AgCaMg3 (Cmmm) by r2SCAN → volume 25 Å³/atom